Simulation summary

formula & space group & theory & compression modulus [GPa] \\
\hline
ZnCd$_{4}$STe$_{4}$ & R3m, #160 & r2SCAN & 44 \\
Ga$_{4}$Cu$_{2}$AsPSe$_{4}$ & C222, #21 & PET-OMAD-S (machine-learned potential) & 69 \\